{"compound": "orthorhombic Pt2GeSi", "space_group": "Pmma", "method": "GGA-PBE", "E_form [eV/atom]": -0.5}
{"compound": "orthorhombic Ge2ScBi3Se4Te4", "space_group": "Pmm2", "method": "GGA-PBE", "E_form [eV/atom]": -0.3}
{"compound": "monoclinic MgCdCl4", "space_group": "C2/m", "system": "isolated sheet, 1 layer", "method": "DFT-LDA", "E_form [eV/atom]": -1.6}
{"compound": "monoclinic Ga3AlP2As2", "space_group": "Pm", "method": "GGA-PBEsol", "E_form [eV/atom]": -0.4}
{"compound": "trigonal Sn5SiC6", "space_group": "P31m", "method": "GGA-PBEsol", "E_form [eV/atom]": 0.6}
{"compound": "orthorhombic Ti2NiSn", "space_group": "Ama2", "method": "GGA-PBEsol", "remark": "doubtful: it includes the strain energy of another functional's geometry", "E_form [eV/atom]": -0.3}
{"compound": "monoclinic WCrSi4", "space_group": "C2/m", "method": "rev-vdW-DF2", "remark": "doubtful: it includes the strain energy of another functional's geometry", "E_form [eV/atom]": -0.3}
{"compound": "monoclinic In3As2Sb", "space_group": "Cm", "method": "r²SCAN", "remark": "doubtful: it includes the strain energy of another functional's geometry", "E_form [eV/atom]": -0.3}
{"compound": "α-LiFeO2-type LiInO2", "method": "r²SCAN", "remark": "doubtful: it includes the strain energy of another functional's geometry", "E_form [eV/atom]": -2.0}
{"compound": "HfZrS3Te", "space_group": "Cm", "system": "sheet, 1 layer", "method": "PET-MAD-S 1.6 (machine-learned potential)", "remark": "doubtful: it includes the strain energy of another functional's geometry", "E_form [eV/atom]": -1.6}
{"compound": "tetragonal Cs4CaPbSn2Br12", "space_group": "I4/mmm", "method": "PET-OMAD-S (machine-learned potential)", "E_form [eV/atom]": -1.5}
{"compound": "TiIn3O6", "space_group": "R3", "method": "GGA-PBEsol", "E_form [eV/atom]": -1.9}
{"compound": "orthorhombic Hf4NbC3N2", "space_group": "Imm2", "method": "r²SCAN", "E_form [eV/atom]": -1.5}
{"compound": "hexagonal TaMo2SnSe6S2", "space_group": "P-6m2", "method": "PBE+D3(BJ)", "E_form [eV/atom]": -0.6}
{"compound": "SnCd2F6", "space_group": "I4/mmm", "method": "SevenNet-l3i5 (machine-learned potential)", "E_form [eV/atom]": -2.2}
{"compound": "tetragonal Sr2HfTiO6", "space_group": "P4/mmm", "method": "GGA-PBE", "remark": "doubtful: it includes the strain energy of another functional's geometry", "E_form [eV/atom]": -3.3}
{"compound": "rhombohedral Y3ScO6", "space_group": "R3", "method": "PW91", "remark": "doubtful: it includes the strain energy of another functional's geometry", "E_form [eV/atom]": -3.6}
{"compound": "KLuS2", "space_group": "R-3m", "method": "PET-OMAD-S (machine-learned potential)", "E_form [eV/atom]": -1.8}
{"compound": "rhombohedral GeSb2SeTe3", "space_group": "R3m", "system": "isolated sheet, 1 layer", "method": "rev-vdW-DF2", "E_form [eV/atom]": -0.1}
{"compound": "ScAlO3", "space_group": "R32", "method": "AM05", "remark": "doubtful: it includes the strain energy of another functional's geometry", "E_form [eV/atom]": -3.3}
{"compound": "Ta3CrSe8", "system": "isolated sheet", "method": "PW91", "remark": "doubtful: it includes the strain energy of another functional's geometry", "E_form [eV/atom]": -0.7}
{"compound": "rhombohedral Al2CTe", "space_group": "R3m", "method": "GGA-PBE", "E_form [eV/atom]": 0.0}
{"compound": "In5AlP6", "space_group": "Pm", "method": "optB88-vdW", "remark": "doubtful: it includes the strain energy of another functional's geometry", "E_form [eV/atom]": -0.3}
{"compound": "orthorhombic TaNbP2", "space_group": "Imm2", "method": "rSCAN", "remark": "doubtful: it includes the strain energy of another functional's geometry", "E_form [eV/atom]": -1.1}